DFT results

Q: What does r2SCAN+rVV10 give for a surface Ti atom (bonded to 5 N, and to O of the adsorbate; 0.2 Å above the adsorbate-free surface's top heavy atom; one of 2 alike) beside reacted H2O2 (split into 2 × OH (on Ti)) on pristine TiN(100) (coverage 0.86 × 10¹⁴ cm⁻²) (remark: other products may be lower)?
A: The shortest Ti–N bond is 2.13 angstrom, the longest Ti-N bond distance is 2.34 angstrom and the Ti(surface)-O(adsorbate) bond distance is 1.82 angstrom.